DFT results

At the r2SCAN+rVV10 level, ZnInAlSe4 (I-4) shows a calculated bandgap of 1.97 eV.

According to r2SCAN+rVV10, RbKZrO3 (Cc) has a net spin moment of 0.00 μB per atom.

At the DFT code (LDA) level, the NiSi<sub>2</sub>–Si junction (type A, Pt layer first, P fraction 1/3 in atomic layer 0, doping density N = 3 × 10²⁰ cm⁻³) shows a work of separation (WoS) of 2.47 J/m², a Fermi-level depth (in the slab's own bands) of 0.00 eV, a common logarithm of the n-contact specific contact resistance of -9.23 Ω cm² and a base-10 logarithm of the contact resistivity to p-type material of -8.88 Ω cm².

At the r2SCAN+rVV10 level, LiZn<sub>2</sub>InO<sub>4</sub> (I-4) shows a cell volume per atom of 12.2 Å3/atom.

According to PBE, a Pt<sub>2</sub>In<sub>3</sub>(0001) slab (P-3m1) has a surface energy of 0.84 J/m².

At the r2SCAN level, TiCu<sub>2</sub>Si<sub>2</sub> (I4/mmm) shows a cell volume per atom of 13.4 Å3/atom.

According to VASP (mBJ), GaInAs2 at −2% strain has a radiative recombination rate constant B of 0.759 10⁻¹⁰ cm³/s, a log10 of the direct Auger recombination coefficient for electrons of -29.81 cm⁶/s and a height of the lowest X or L valley of 0.453 eV.

According to r2SCAN+rVV10, NaSn<sub>2</sub>O<sub>2</sub>F<sub>5</sub> (C2/m) has a calculated bandgap of 3.92 eV.